With r²SCAN, we obtain for tetragonal NiInIO6 (space group No. 102) a field gradient Vzz (Ni) of -0.79 ×10²¹ V/m², a field gradient's asymmetry (Ni) of 0.74, a quadrupole coupling size (Ni) of 3.10 MHz, a highest NQR line (Ni) of 1.68 MHz, a field gradient Vzz (In) of 4.03 ×10²¹ V/m² and a field gradient's asymmetry (In) of 0.22.
Calculations on cubic magnesium iron oxide (Mg2FeO4) (space group No. 227) with r2SCAN+U yield a field gradient Vzz (Mg) of 0.25 ×10²¹ V/m², a field gradient's asymmetry (Mg) of 0.00, a quadrupole coupling size (Mg) of 1.21 MHz, a highest NQR line (Mg) of 0.364 MHz, a field gradient Vzz (Fe) of 0.00 ×10²¹ V/m² and a field gradient Vzz (O) of 5.94 ×10²¹ V/m².
Calculations on monoclinic CdTcO4Cl (space group No. 12) with r²SCAN yield a field gradient Vzz (Cd) of 5.35 ×10²¹ V/m², a field gradient's asymmetry (Cd) of 0.34, a field gradient Vzz (Tc) of 0.83 ×10²¹ V/m², a field gradient's asymmetry (Tc) of 0.59, a quadrupole coupling size (Tc) of 2.58 MHz and a highest NQR line (Tc) of 0.418 MHz.
Calculations on triclinic C22H20Br2N4O6S2 (space group No. 2) with r2SCAN+rVV10 yield a field gradient Vzz (S) of 2.32 ×10²¹ V/m², a field gradient's asymmetry (S) of 0.46, a quadrupole coupling size (S) of 3.89 MHz, a highest NQR line (S) of 2.01 MHz, a field gradient Vzz (Br) of 76.4 ×10²¹ V/m² and a field gradient's asymmetry (Br) of 0.10.
Calculations on triclinic lanthanum silver copper fluoride (LaAg2CuF8) (space group No. 2) with r2SCAN+U yield a field gradient Vzz (Ag) of 9.12 ×10²¹ V/m², a field gradient's asymmetry (Ag) of 0.22, a field gradient Vzz (La) of 5.77 ×10²¹ V/m², a field gradient's asymmetry (La) of 0.82, a quadrupole coupling size (La) of 28.8 MHz and a highest NQR line (La) of 5.72 MHz.
Calculations on trigonal SrVSbO6 (space group No. 163) with r²SCAN yield a field gradient Vzz (Sr) of -2.71 ×10²¹ V/m², a field gradient's asymmetry (Sr) of 0.00, a quadrupole coupling size (Sr) of 20.0 MHz, a highest NQR line (Sr) of 3.33 MHz, a field gradient Vzz (V) of 0.102 ×10²¹ V/m² and a field gradient's asymmetry (V) of 0.00.
Calculations on monoclinic Sc4Zr2N3S3 (space group No. 15) with r²SCAN yield a field gradient Vzz (Zr) of 1.04 ×10²¹ V/m², a field gradient's asymmetry (Zr) of 0.08, a quadrupole coupling size (Zr) of 4.43 MHz and a highest NQR line (Zr) of 1.33 MHz.
With r²SCAN, we obtain for post-perovskite MgGeO3 (space group Cmcm) a field gradient Vzz (Mg) of 1.35 ×10²¹ V/m², a field gradient's asymmetry (Mg) of 0.15, a quadrupole coupling size (Mg) of 6.49 MHz, a highest NQR line (Mg) of 1.94 MHz, a field gradient Vzz (Ge) of 1.72 ×10²¹ V/m² and a field gradient's asymmetry (Ge) of 0.42.
With r²SCAN, we obtain for tetragonal calcium iron copper carbide (CaFeCuC) (space group No. 129) a field gradient Vzz (Cu) of 5.75 ×10²¹ V/m², a field gradient's asymmetry (Cu) of 0.00, a quadrupole coupling size (Cu) of 30.6 MHz, a highest NQR line (Cu) of 15.3 MHz, a field gradient Vzz (C) of 1.40 ×10²¹ V/m² and a field gradient's asymmetry (C) of 0.00.
Calculations on rhombohedral intermetallic Hf4MnIr2 (space group No. 166) with r²SCAN yield a field gradient Vzz (Mn) of -0.09 ×10²¹ V/m², a field gradient's asymmetry (Mn) of 0.00, a quadrupole coupling size (Mn) of 0.707 MHz and a highest NQR line (Mn) of 0.212 MHz.
With r²SCAN, we obtain for tetragonal intermetallic BaCaMgSn2 (space group No. 119) a field gradient Vzz (Sn) of -22.3 ×10²¹ V/m² and a field gradient's asymmetry (Sn) of 0.65.
Calculations on monoclinic intermetallic Ca3Au4Sn2 (space group No. 12) with r²SCAN yield a field gradient Vzz (Sn) of 19.8 ×10²¹ V/m² and a field gradient's asymmetry (Sn) of 0.24.
Calculations on monoclinic VSbO2 (space group No. 12) with r2SCAN+U yield a field gradient Vzz (V) of -7.06 ×10²¹ V/m², a field gradient's asymmetry (V) of 0.39, a quadrupole coupling size (V) of 8.88 MHz, a highest NQR line (V) of 1.87 MHz, a field gradient Vzz (Sb) of 37.8 ×10²¹ V/m² and a field gradient's asymmetry (Sb) of 0.01.
With r2SCAN+rVV10, we obtain for tetragonal potassium lithium silver iodide (KLi2AgI4) (space group No. 121) a field gradient Vzz (K) of 0.38 ×10²¹ V/m², a field gradient's asymmetry (K) of 0.00, a quadrupole coupling size (K) of 0.559 MHz, a highest NQR line (K) of 0.280 MHz, a field gradient Vzz (Li) of 0.147 ×10²¹ V/m² and a field gradient's asymmetry (Li) of 0.00.
Calculations on monoclinic palladium tin sulfide (PdSnS3) (space group No. 12) with r2SCAN+rVV10 yield a field gradient Vzz (Sn) of -1.08 ×10²¹ V/m² and a field gradient's asymmetry (Sn) of 0.95.
With r²SCAN, we obtain for AgZrO(AsO4) (space group C2/c) a field gradient Vzz (Ag) of -9.66 ×10²¹ V/m², a field gradient's asymmetry (Ag) of 0.78, a field gradient Vzz (Zr) of -17.5 ×10²¹ V/m², a field gradient's asymmetry (Zr) of 0.26, a quadrupole coupling size (Zr) of 74.6 MHz and a highest NQR line (Zr) of 22.1 MHz.